We ran r²SCAN+rVV10//rev-vdW-DF2 on the ruthenium (10-15) surface with adsorbed CO (supercell area of 1.35 nm²) and found that its mean adsorption energy per adsorbate (negative if bound) (0.7 per nm²) is -2.40 eV, its mean adsorption energy per adsorbate (negative if bound) (3.0 per nm²) is -2.24 eV, its mean adsorption energy per adsorbate (negative if bound) (5.9 per nm²) is -2.20 eV, its mean adsorption energy per adsorbate (negative if bound) (8.9 per nm²) is -2.15 eV, its mean adsorption energy per adsorbate (negative if bound) (11.8 per nm²) is -2.01 eV and its mean adsorption energy per adsorbate (negative if bound) (14.8 per nm²) is -1.75 eV. We ran r²SCAN+rVV10//rev-vdW-DF2 on the molybdenum (321) surface with adsorbed CH3 (supercell area of 1.11 nm²) and found that its mean adsorption energy per adsorbate (negative if bound) (0.9 per nm²) is -2.82 eV, its mean adsorption energy per adsorbate (negative if bound) (3.6 per nm²) is -2.73 eV, its mean adsorption energy per adsorbate (negative if bound) (5.4 per nm²) is -2.60 eV, its mean adsorption energy per adsorbate (negative if bound) (7.2 per nm²) is -2.57 eV, its mean adsorption energy per adsorbate (negative if bound) (9.0 per nm²) is -2.39 eV and its mean adsorption energy per adsorbate (negative if bound) (9.9 per nm²) is -2.26 eV. When the rhodium (111) surface with adsorbed NO (supercell area of 1.01 nm²) is calculated with RPBE//rev-vdW-DF2, the mean adsorption energy per adsorbate (negative if bound) (1.0 per nm²) is -2.01 eV, the mean adsorption energy per adsorbate (negative if bound) (4.0 per nm²) is -1.98 eV, the mean adsorption energy per adsorbate (negative if bound) (6.0 per nm²) is -1.94 eV, the mean adsorption energy per adsorbate (negative if bound) (7.9 per nm²) is -1.91 eV, the mean adsorption energy per adsorbate (negative if bound) (9.9 per nm²) is -1.72 eV and the mean adsorption energy per adsorbate (negative if bound) (11.9 per nm²) is -1.58 eV. When an adlayer of AlCl on Al/Ni-terminated NiAl(110) (0.94 nm² cell) is calculated with optB88-vdW//rev-vdW-DF2 (remark: not checked against measurements), the mean adsorption energy per adsorbate (negative if bound) (1.1 per nm²) is -2.26 eV, the mean adsorption energy per adsorbate (negative if bound) (6.4 per nm²) is -2.38 eV, the mean adsorption energy per adsorbate (negative if bound) (7.5 per nm²) is -2.38 eV, the mean adsorption energy per adsorbate (negative if bound) (8.5 per nm²) is -2.32 eV, the mean adsorption energy per adsorbate (negative if bound) (9.6 per nm²) is -2.18 eV and the mean adsorption energy per adsorbate (negative if bound) (10.7 per nm²) is -1.95 eV.